Calculations on Ba2 La1 O6 V1 in Fm-3m, no. 225 with DFT-r2SCAN yield a distance to the next valence band of 0.00 eV.